PBE+D3(BJ) gives orthorhombic MoNbSe₈W₂ (Pmm2, #25) ((010) biaxial strain, ε = -0.75%) (remark: doubtful: the average over energy may be far from the value at the Fermi level itself, and can even change the other way) an average DOS within approximately ±0.4 eV of the Fermi level of 0.269 states/eV per atom.
GGA-PBEsol gives monoclinic Au₁₀CdSn (C2, #5) ((001) biaxial strain, ε = +0.75%) an average DOS within approximately ±0.4 eV of the Fermi level of 0.288 states/eV per atom, an E_strained − E_unstrained of 0.802 meV atom⁻¹ and a mean biaxial stress (tension positive) of 1.077 GPa.
r2SCAN meta-GGA gives monoclinic HfN₃Zr₂ (Cm, #8) an average DOS within approximately ±0.4 eV of the Fermi level of 0.245 states/eV per atom.
GGA-PBEsol predicts that orthorhombic FMnN (Pmn2₁, #31) (-2% strain applied along the [001] axis) has an average DOS within approximately ±0.4 eV of the Fermi level of 0.528 states/eV per atom, a spin polarization near the Fermi level of -31.85 %, a max. atomic spin moment ms of 2.931 μB, an E_strained − E_unstrained of 1.116 meV atom⁻¹ and a tension-positive uniaxial stress of -1.540 GPa.
GGA-PBEsol gives monoclinic Al₃IrRh₂ (C2/m, #12) (remark: doubtful: the average over energy may be far from the value at the Fermi level itself, and can even change the other way) an average DOS within approximately ±0.4 eV of the Fermi level of 0.283 states/eV per atom.
GGA-PBE predicts that orthorhombic Ni₃RuSi₈ (Cmmm, #65) has an average DOS within approximately ±0.4 eV of the Fermi level of 0.256 states/eV per atom.
SCAN gives Co8Ge5Si3 (R3) (+2.25% shear strain between [0001] and [1-100]) an average DOS within approximately ±0.4 eV of the Fermi level of 0.437 states/eV per atom.
r2SCAN meta-GGA gives hexagonal C₂SiW (P6₃mc, #186) an average DOS within approximately ±0.4 eV of the Fermi level of 0.409 states/eV per atom.
rev-vdW-DF2 predicts that Ti3P-type Nb3Si (P42/n) has an average DOS within approximately ±0.4 eV of the Fermi level of 0.715 states/eV per atom.
r²SCAN+rVV10 predicts that trigonal GaIn₇Se₇Zr (P3m1, #156) has an average DOS within approximately ±0.4 eV of the Fermi level of 0.340 states/eV per atom.
GGA-PBEsol predicts that VTi3Si8 (Pmm2) has an average DOS within approximately ±0.4 eV of the Fermi level of 0.379 states/eV per atom.
GGA-PBE gives tetragonal Co₄NiSi₁₀ (I4/m, #87) ((001)-plane biaxial strain: -2.25%, cell clamped out of plane) an average DOS within approximately ±0.4 eV of the Fermi level of 0.267 states/eV per atom.
GGA-PBEsol predicts that monoclinic C₅Ge₃Si₈ (Cm, #8) (-1.2% strain applied along the [001] axis) has an average DOS within approximately ±0.4 eV of the Fermi level of 0.122 states/eV per atom, an E_strained − E_unstrained of 1.238 meV atom⁻¹ and a tension-positive uniaxial stress of -2.237 GPa.
Experiment gives unstrained MnPd (CuAuI type, P4/mmm) an ordered moment of 4.4 μB (for Mn, 298 K, neutron diffraction). WC gives L10 MnPd (P4/mmm) (+1.5% shear strain between [100] and [001]) an average DOS within approximately ±0.4 eV of the Fermi level of 0.481 states/eV per atom and a max. atomic spin moment ms of 3.811 μB.
WC predicts that cobalt pentlandite (Co₉S₈) ((001)-plane biaxial strain: +2%, cell clamped out of plane) has an average DOS within approximately ±0.4 eV of the Fermi level of 0.469 states/eV per atom.
GGA-PBE gives monoclinic NbO₈Ru₂W (P2/m, #10) ((100) biaxial strain, ε = -0.8%) an average DOS within approximately ±0.4 eV of the Fermi level of 0.561 states/eV per atom, an E_strained − E_unstrained of 0.534 meV atom⁻¹ and a mean biaxial stress (tension positive) of -1.358 GPa.
WC gives monoclinic O₈PbRu₃ (C2/m, #12) an average DOS within approximately ±0.4 eV of the Fermi level of 0.593 states/eV per atom.
DFT-LDA predicts that rhombohedral Al₅Ru (R-3c, #167) has an average DOS within approximately ±0.4 eV of the Fermi level of 0.450 states/eV per atom.
GGA-PBEsol predicts that hexagonal Hf₅N₆Zr (P-6m2, #187) (under an applied pressure of 16 GPa) has an average DOS within approximately ±0.4 eV of the Fermi level of 0.233 states/eV per atom.
GGA-PBEsol gives rhombohedral B₆PtRh₅ (R32, #155) ((0001) biaxial strain, ε = -1%) (remark: doubtful) an average DOS within approximately ±0.4 eV of the Fermi level of 0.236 states/eV per atom.
optB88-vdW gives tetragonal CNNbZr (P4/mmm, #123) (P4/mmm ordering, 33% unlike pairs) an average DOS within approximately ±0.4 eV of the Fermi level of 0.382 states/eV per atom.
PBE+D3(BJ) predicts that trigonal SSe₇Sn₄ (P3m1, #156) (remark: doubtful) has an average DOS within approximately ±0.4 eV of the Fermi level of 0.390 states/eV per atom.
r2SCAN meta-GGA predicts that tetragonal Bi₃In₅ (I4/mcm, #140) (under an applied pressure of 1 GPa) has an average DOS within approximately ±0.4 eV of the Fermi level of 0.459 states/eV per atom.
GGA-PBEsol gives orthorhombic HfO₈Ti₂V (Pmmm, #47) (+2% strain applied along the [001] axis) (remark: doubtful: the average over energy may be far from the value at the Fermi level itself, and can even change the other way) an average DOS within approximately ±0.4 eV of the Fermi level of 0.257 states/eV per atom.